Calculated properties

Calculations on KRbLaBiSe4 (space group P2/m) with r2SCAN meta-GGA yield a density ρ of 5.026 g cm⁻³, an average nearest-neighbour interatomic distance of 3.100 Å, a lattice constant a of 7.588 Å, a lattice parameter b of 4.384 Å, a unit-cell edge length c of 8.228 Å and an angle β between the conventional lattice vectors a and c of 107.9 degrees.

With DFT (PBEsol), we obtain for LaCu3Ge (space group Cm) a density ρ of 7.804 g cm⁻³, an average nearest-neighbour interatomic distance of 2.545 Å, a lattice constant a of 6.023 Å, a lattice parameter b of 6.030 Å, a unit-cell edge length c of 5.585 Å and an angle β between the conventional lattice vectors a and c of 122.5 degrees.